Calculated properties

amorphous indium-zinc oxide (2:1 In:Zn), O atom (neighbours In at 2.08 Å (which has 4 O), In at 2.22 Å (6 O), In at 2.25 Å (6 O), In at 2.31 Å (5 O)), pristine, quenched model 8 by r2SCAN ΔSCF (remark: not checked against measurements; a learned potential made the glass) → ΔBE(O 1s) relative to the O mean in the defect-free film 0.15 eV
AlAs (F-43m) with a substitutional silicon concentration of 1.4×10²¹ cm⁻³ (6.25% of the arsenic sublattice), periodically repeated neutral dopants, lattice constants fixed at the undoped r2SCAN values, no SOC by LAK on r2SCAN geometries (remark: not checked against measurements) → E$_{VBM}$ − E$_F$ (pristine host, rigid bands, equal hole concentration) 0.231 eV, g(E$_F$) of the undoped host in the rigid-band model at equal hole concentration 8.9e+21 per eV per cm³
bare Rh(111), ordered monolayer of the alcohol C18H38O (R-OH → RO* + ½ H2, R = octadecyl), 4.02 molecules per nm², 1 per cell by r2SCAN+rVV10 on rev-vdW-DF2 geometries (remark: not checked against measurements) → monolayer formation energy per molecule from the uncoated substrate and the vapor (negative values favorable) -2.02 eV, substrate workfunction (WF) before SAM deposition 5.24 eV
interstitial H in amorphous In-Ga-Sn oxide (In:Ga:Sn = 4:1:1), Fermi level at the conduction band minimum, against ½H2 by DD-PBE0 (remark: a learned potential made the glass; not checked against measurements) → σ(E$_f$) at the most stable site across samples, q = +1 0.08 eV, sample-to-sample standard deviation of the defect formation energy at the lowest-energy site (q = -1, only hydride configurations counted at q = -1) 0.19 eV
LuCu$_2$ (Imma) by r²SCAN (remark: not checked against measurements) → electron-phonon coupling constant λ 0.396, a-axis transport EPC constant 0.425, b-axis transport EPC constant 0.378, transport electron-phonon coupling constant λ$_{tr}$ along c 0.404, ω$_{ln}$ (log-averaged phonon frequency) 9.68 meV
bare, unpassivated (001) surface of the C54 polymorph of TiSi$_2$, C atom (in C9H17N2Zr; bonded to 3 H and N; one of 4 alike) of reacted ZrCp(NMe2)3 (split into C9H17N2Zr (on Si and Ti) and C2H6N (on Ti)), adsorbate coverage of 0.64 per nm² by r2SCAN ΔSCF on r2SCAN+rVV10 geometries (remark: its lab check passed, but had no case like this; the thin slab distorts; the surface is metastable, as it has a lower form; other products may be lower) → binding energy of the C 1s photoemission line (zero at the Fermi level, calibrated using one measured line) 285.54 eV
Si(100)-(2×1) with the dangling bond of each dimer atom saturated by H, band of the antisymmetric C-H stretch of CH3 bonded to C (12 modes per cell) at the reacting site after the step Si-H* + Hf(NEt2)4 → Si-Hf(NEt2)3* + HNEt2, supercell cross-section 1.2 nm² by r2SCAN+rVV10 (remark: the product may have lower forms) → mean bond length ⟨r⟩ of the stretching bonds 1.093 Å, bond-projected interatomic force constant in Cartesian coordinates 29.8 eV/Å²
amorphous TiO2, reaction Ti-O + HBr → Ti-Br + H-O of one molecule with one Ti-O bond, at one 2.08 Å bond picked for a low transition state and for a low product, with the attacked Ti bonded to 5 O, and the leaving O to 2 Ti at an angle of 143° to the bond, in the product by r2SCAN+rVV10 (remark: a learned potential made the glass; other bonds change too; the molecule falls apart with no barrier; the attacked bond doesn't fully break) → leaving-group distance d(Ti–O_lg) at the attacked Ti 2.29 Å, Ti(attacked)–Br(molecule) distance 2.76 Å, d(Br_molecule–H_transferred) 3.24 Å, distance between the leaving O and the transferred H 0.99 Å
rhombohedral BaTiO$_3$ (R3m), Ti-site Zn (ZnTi) by r2SCAN with HSE06 band edges (remark: the host's gap is unsure; the carriers probably lie mostly on the host's atoms) → (0/2-) level relative to the valence band maximum 0.70 eV, (0/2-) level's depth below the conduction band minimum 3.26 eV
V_O near the Al$_2$O$_3$/GaAs(001) interface (As-terminated GaAs), 5.9 Å into the amorphous Al2O3 from interface 1, the upper As-terminated (001) face of GaAs against Al2O3, total charge +1, reaction: H in the O vacancy → the vacancy + H on a nearby anion by HSE06 + transition-state theory with a kT/h prefactor (remark: one path at one site in one model; may include a change elsewhere in the stack; not checked against measurements) → log10 of the forward rate constant (s⁻¹) from the ZPE-corrected barrier at 125 °C -19.6, log10 of the forward rate constant (s⁻¹) from the ZPE-corrected barrier at 400 °C -6.1
reaction Mo(CH2CHCH2)Cp(CO)2* → Mo(CH2CCH2)Cp(CO)2* + H* on Mo(321) precovered with 1.8 CH2CHCH2 per nm², cell cross-section 1.67 nm^2 by RPBE//rev-vdW-DF2 (remark: the layer rearranges into a higher form than its reference, and a lower one may exist; the search may have missed a lower arrangement of the layer) → energy of the activated complex relative to the reactant in the gas phase -0.21 eV
a single Fe adatom on monolayer 1T-HfS2 by GGA-PBEsol (remark: the same calculation in r2SCAN+rVV10 missed its lab check on metal adatoms) → energy of adsorption from the free atom (negative for stable adsorption) -4.674 eV
gaseous Mo(CO)4(N2), name: tetracarbonyl(dinitrogen)molybdenum by binary-encounter-Bethe (BEB) theory on G0W0 levels//ωB97X-D3(BJ) (remark: not checked against measurements) → electron-impact TICS at 8 eV 0.00544 Å², electron-impact TICS at 10 eV 1.00 Å², electron-impact TICS at 12 eV 1.99 Å², electron-impact TICS at 15 eV 3.32 Å², electron-impact TICS at 20 eV 7.15 Å², electron-impact TICS at 30 eV 13.6 Å²
Si vacancy near the interface of nitrided SiO2 on Si(110), 2.7 Å deep on the Si side of interface 1, 4 Si bonds at the site by TASK (remark: one site in one model; one charge is only metastable; a nearby site is lower; a lower state of another sort isn't counted; includes a wider rearrangement of the stack; its rebonding leaves an atom further out short of a bond; not converged with the cell's size; the same calculation in HSE06 missed its lab check) → +2/+1 trap level above the silicon valence band edge -0.38 eV
amorphous phase of In-Ga-Zn-O with 2:1:3 cation stoichiometry, O vacancy holding two H (charge +2) by r²SCAN (remark: not checked against measurements; a learned potential made the glass; without the cell's charged background, about 0.2 eV higher per unit of positive charge; with the core hole its sign may differ; some sites include a lasting rearrangement of the glass) → initial-state O 1s binding energy shift (averaged over non-hydroxyl O within 4 Å of the defect, relative to the same atoms in the defect-free structure, mean of 7 sites) 0.20 eV, minimum over 7 defect sites of the mean initial-state O 1s core-level binding-energy shift of non-hydroxyl O atoms within 4 Å of the defect, relative to the same atoms without the defect 0.12 eV, initial-state ΔE$_B$(O 1s) (mean for non-hydroxyl O within 4 Å of the defect, referenced to the same atoms in the defect-free cell, highest of 7 sites) 0.29 eV
the reaction TiF4* → TiF3* + F* on Al-terminated Al3Ti(110) precovered with 7.1 CH3 per nm², 1.4 nm² cell by harmonic transition-state theory on RPBE//rev-vdW-DF2 (remark: the layer has a lower arrangement that the search missed; counts from the reactant's rearranged layer; the top may be too high, as its layer is in a higher form than the reactant's; the search may have missed a lower arrangement of the layer; the layer is metastable; may be too fast, as any rise to the separated fragments isn't counted) → log10 of the unblocked reaction probability per gas-surface encounter at 300 °C (no blocking by the layer) -19.1
Ge, Ga–vacancy complex (GaGe–VGe), at the measured lattice, charge 0, spin 1/2, about Cs symmetry, nucleus: Ge with 3 Ge at 2.47 to 2.48 Å, with the most spin by PBEsol on HSE06 geometries (remark: sensitive to the k-mesh) → net unpaired spin inside the atomic Voronoi polyhedron 0.203 electrons
amorphous Si$_3$N$_4$ with F and NH surface densities of 4.3 and 4.3 nm⁻², respectively, etch step H(g) → H (on the site's neighbour N), with none of the surface's bonds parted (the first reaction of H• near the Si-N back bond (to *NH) of (*N)2(*NH)SiF), near the site: one N that starts bonded to H at 1.01, Si at 1.69 and Si at 1.71 Å, 1.16 nm² cell by r2SCAN+rVV10 (remark: one patch of a glass that a learned potential made; one site of one small amorphous model; the surface is metastable, as it has a lower form) → Hirshfeld atomic charge q(H) of the reacting atom at the TS -0.01 e
amorphous phase of In-Ga-Zn-O with 1:2:1 cation stoichiometry, O atom (neighbours Ga at 1.82 Å (which has 4 O), Ga at 1.95 Å (5 O), Ga at 1.98 Å (5 O)), defect-free quenched configuration #8, spectral broadening 1 eV, measured ZnO peak used as the energy calibration standard by r2SCAN with a full core hole (remark: such values missed their lab check; a learned potential made the glass) → leading-edge position of the O K-edge XAS at σ$_{abs}$ = 0.25 Mb 532.66 eV, centroid energy of the O K-edge absorption spectrum between 528 and 548 eV 538.85 eV, position of the 1st of 4 absorption peaks at the O K edge 534.9 eV, energy position of oxygen K-edge XANES peak 2 of 4 536.5 eV, hν at O K-edge XAS peak 3 of 4 538.6 eV, energy of the 4th of 4 peaks in the oxygen K-edge X-ray absorption spectrum 544.8 eV
interstitially incorporated Mo in amorphous GeSe, charge state 0, averaged over the lowest-energy site in each cell by HSE06 on r2SCAN geometries (remark: not checked against measurements; a learned potential made the glass) → E$_{sol}$ (ref. free Mo atom) -4.93 eV
SiH2Cl adsorbed on Ru/Si-terminated CsCl-type RuSi(110) precovered with 3.1 PF3 per nm², 0.97 nm² cell by optB88-vdW//rev-vdW-DF2 (remark: the same calculation in rev-vdW-DF2 missed its lab check on clean surfaces) → E$_f$ [SiH$_4$(g)/HCl(g)/H$_2$(g) reference] -1.98 eV, weakening of adsorption relative to the clean surface (positive if weaker) 0.16 eV
gas-phase dissociative electron attachment e⁻ + CoCp(CO)(NCMe) → Co(CO)(NCMe) + Cp⁻, NCMe: acetonitrile by B2GP-PLYP-D3(BJ)//ωB97X-D3(BJ) (remark: not checked against measurements; a ground state's spin is unsure; spin-contaminated) → thermochemical threshold at 0 K 1.09 eV
α-Ga2O3 (R-3c) with Sn on 3.12% of the Ga sites (1.3×10²¹ cm⁻³), periodic array of neutral dopants, at the undoped r2SCAN lattice, no spin-orbit coupling by TASK on r2SCAN geometries (remark: the same calculation in HSE06 missed its lab check) → rigid-band conductivity effective mass of the pure host at the same free-electron density 0.447 m0, ħω_p (unscreened, undoped host in the RBA, equal electron density) 2.00 eV
ZnF$_2$(110) slab, ligand transfer F* + AlCl(CH3)2 → Cl* + AlF(CH3)2, which hands Cl to a top Zn atom (originally bonded to 5 F; already with 1 Cl in place of as many F), 1.65 nm^2 surface supercell by r2SCAN+rVV10 (remark: not checked against measurements) → ΔE$_r$ between separated reactants and separated products, surface in its lowest-lying structure found -0.52 eV